Computed values

HSE06 hybrid DFT gives the (1 1 0) surface plane of RhPdGa [I4mm, No. 107] (12.3 Å thick film) a work function of 4.93 eV.
DFT-LDA predicts that Hg2Zn2SeTe3 [R3m] has a calculated energy separation between the highest filled and lowest empty states of 0.000 eV.